DFT results

## Tl5Tm2Bi3Te10 in C2/m
r2SCAN+rVV10 results
remark: 4f moments left out
magnetization M: 0.00 μB/atom

## Ti<sub>2</sub>FeAu<sub>2</sub> in I4/mmm
r2SCAN results
magnetization M: 0.13 μB/atom

## HgNiF<sub>6</sub> in R-3
r2SCAN results
magnetization M: 0.00 μB/atom

## Tl<sub>2</sub>Ba<sub>2</sub>W<sub>3</sub>O<sub>12</sub> in P1
PBEsol results
magnetization M: 0.00 μB/atom

## Rb<sub>2</sub>PtHg in Fm-3m
r2SCAN results
magnetization M: 0.00 μB/atom

## KAu(IO<sub>3</sub>)<sub>4</sub> in P1
r2SCAN results
magnetization M: 0.00 μB/atom

## Rb2PtCl5 in P4/mmm
HSEsol results
magnetization M: 0.06 μB/atom

## Ti<sub>2</sub>B<sub>2</sub>C in P6<sub>3</sub>/mmc
PBE results
magnetization M: 0.00 μB/atom